Calculations on a neutral C interstitial in VNi2Si3 (P-4m2) (24-atom cell) with DFT-HSE06 yield a mean density of states in a window of roughly ±0.4 eV centred on E_F of 0.333 states/eV per atom.

With DFT-PBEsol, we obtain for the neutral point defect Va_Mn in TaVMn (Imma, No. 74) (36-atom simulation cell) (remark: doubtful: the cells may be in different spin or electronic states, so their differences needn't come from the stated change) a mean density of states in a window of roughly ±0.4 eV centred on E_F of 1.008 states/eV per atom.

Calculations on Mn6FeCo (P4/mmm, No. 123) with DFT-r2SCAN yield a mean density of states in a window of roughly ±0.4 eV centred on E_F of 1.154 states/eV per atom, a spin polarisation near the Fermi level of 1.00 % and a highest spin moment of any atom of 2.930 Bohr magnetons.

Calculations on Nb with DFT-PBEsol yield a mean density of states in a window of roughly ±0.4 eV centred on E_F of 1.435 states/eV per atom.

Calculations on Sc2Zr2Fe2Si3Ge (Cm) with HSE12s yield a mean density of states in a window of roughly ±0.4 eV centred on E_F of 0.452 states/eV per atom and an alloy formation enthalpy from the C2/m parent compounds ScZrFeGe2 and ScZrFeSi2 of 18.30 meV atom⁻¹.

Calculations on Pd substituting for Pt in LiBa2PtO6 (Fm-3m) (1 in 4) with vdW-DF3-opt1 yield a mean density of states in a window of roughly ±0.4 eV centred on E_F of 0.806 states/eV per atom.

Calculations on the point defect Pd_Cu (6-fold site) in ScCu5 (P6/mmm, No. 191) (doped with 10% palladium) with DFT-PBEsol yield a mean density of states in a window of roughly ±0.4 eV centred on E_F of 0.529 states/eV per atom.

With DFT-HSE06, we obtain for the point defect Al_Zn (14-fold site) in PdNiZn5 (P4/mmm, No. 123) (on 1 of 20 sublattice sites) a mean density of states in a window of roughly ±0.4 eV centred on E_F of 0.300 states/eV per atom.

With DFT-PBEsol, we obtain for the point defect Ta_Zr in Zr2Fe2In (P4/mbm, No. 127) (on 1 of 12 sublattice sites) a mean density of states in a window of roughly ±0.4 eV centred on E_F of 0.941 states/eV per atom, a spin polarisation near the Fermi level of -19.95 %, a net magnetic moment of the simulation cell (spin only) of 15.13 Bohr magnetons and a highest spin moment of any atom of 1.575 Bohr magnetons.

Calculations on the neutral point defect Vac_Hf in Ti5Hf2C2N5 (C2/m, No. 12) (42-atom simulation cell) with DFT-PBEsol yield a mean density of states in a window of roughly ±0.4 eV centred on E_F of 0.299 states/eV per atom.

With optB86b-vdW, we obtain for LaCoIn5 (P4/mmm, No. 123) a mean density of states in a window of roughly ±0.4 eV centred on E_F of 0.501 states/eV per atom.

With DFT-r2SCAN, we obtain for the neutral point defect Vac_Ga (5-fold site) in CaZnGa3 (I-4m2, No. 119) (25-atom simulation cell) a mean density of states in a window of roughly ±0.4 eV centred on E_F of 0.295 states/eV per atom.

With TASK, we obtain for the neutral point defect Vac_Ni (4-fold site) in ScNi6P4 (P-6m2, No. 187) (33-atom simulation cell) a mean density of states in a window of roughly ±0.4 eV centred on E_F of 0.487 states/eV per atom.

Calculations on Sr7Bi3O2 (I4/mmm) with rev-vdW-DF2 yield a mean density of states in a window of roughly ±0.4 eV centred on E_F of 0.388 states/eV per atom.

Calculations on the neutral point defect Vac_S (next to 1 Sc and 5 Y) in Y4ScS5 (I4/mmm, No. 139) (50-atom simulation cell) with r2SCAN+SOC yield a mean density of states in a window of roughly ±0.4 eV centred on E_F of 0.464 states/eV per atom.

Calculations on the neutral point defect Pt_Cu in BaPtCu (P-6m2, No. 187) (24-atom simulation cell) with DFT-PBEsol yield a mean density of states in a window of roughly ±0.4 eV centred on E_F of 0.436 states/eV per atom.

Calculations on Ni8Zn3Hg3Ge2 (Amm2, No. 38) with DFT-PBEsol yield a mean density of states in a window of roughly ±0.4 eV centred on E_F of 0.582 states/eV per atom.

Calculations on the point defect Ir_Nb in A15 Nb3Au (on 1 of 24 sublattice sites) with SCAN+rVV10 yield a mean density of states in a window of roughly ±0.4 eV centred on E_F of 1.051 states/eV per atom.

Calculations on Ir2AuSi2 (I4/mmm, No. 139) with OFR2 yield a mean density of states in a window of roughly ±0.4 eV centred on E_F of 0.202 states/eV per atom.

With DFT-PBEsol, we obtain for the point defect Ga_Ge (8-fold site) in PdNiGe2 (P2_1/m, No. 11) (doped with 12.5% gallium) a mean density of states in a window of roughly ±0.4 eV centred on E_F of 0.310 states/eV per atom.

With MS-B86bl, we obtain for CaTi4O8 (R-3m, No. 166) a mean density of states in a window of roughly ±0.4 eV centred on E_F of 0.487 states/eV per atom.

With DFT-HSE06, we obtain for the point defect Sn_Ga (10-fold site) in ScIr2Ga4 (R-3m, No. 166) (on 1 of 16 sublattice sites) a mean density of states in a window of roughly ±0.4 eV centred on E_F of 0.345 states/eV per atom.

Calculations on the point defect Ru_V in Cr3Si-type V3Pt (on 1 of 24 sublattice sites) with DFT-PBEsol yield a mean density of states in a window of roughly ±0.4 eV centred on E_F of 1.200 states/eV per atom.

With r2SCAN+SOC, we obtain for La2RuNi3 (R-3m, No. 166) a mean density of states in a window of roughly ±0.4 eV centred on E_F of 0.761 states/eV per atom.

With DFT-r2SCAN, we obtain for Pd7Au (Fm-3m, No. 225) a mean density of states in a window of roughly ±0.4 eV centred on E_F of 1.482 states/eV per atom.

With r2SCAN+SOC, we obtain for the neutral point defect Vac_Pd (site 1 of 4) in Mg2TaPd9 (P4/mmm, No. 123) (24-atom simulation cell) a mean density of states in a window of roughly ±0.4 eV centred on E_F of 0.653 states/eV per atom.

Calculations on Zr3AlC2 MAX phase with r2SCAN-L yield a mean density of states in a window of roughly ±0.4 eV centred on E_F of 0.292 states/eV per atom.

With DFT-PBEsol, we obtain for the neutral point defect Au_Fe in Sc2FeAu (P4/mmm, No. 123) (32-atom simulation cell) a mean density of states in a window of roughly ±0.4 eV centred on E_F of 0.627 states/eV per atom.

Calculations on SrMg2Pd (Cmcm, No. 63) with DFT-r2SCAN yield a mean density of states in a window of roughly ±0.4 eV centred on E_F of 0.525 states/eV per atom.

Calculations on Mg3Y2Lu2Co2 (P2/m) with DFT-r2SCAN yield a mean density of states in a window of roughly ±0.4 eV centred on E_F of 0.802 states/eV per atom and an alloy formation enthalpy from the P2/m parent compounds Mg3Y4Co2 and Mg3Lu4Co2 of 9.949 meV atom⁻¹.

With DFT-HSE06, we obtain for VMo3Ge5Si3 (Pm) a mean density of states in a window of roughly ±0.4 eV centred on E_F of 0.200 states/eV per atom.

With DFT-PBEsol, we obtain for the point defect As_Ge in Fe13Ge3 (Pm-3m, No. 221) (on 1 of 6 sublattice sites) a mean density of states in a window of roughly ±0.4 eV centred on E_F of 0.959 states/eV per atom, a spin polarisation near the Fermi level of 1.75 % and a highest spin moment of any atom of 2.500 Bohr magnetons.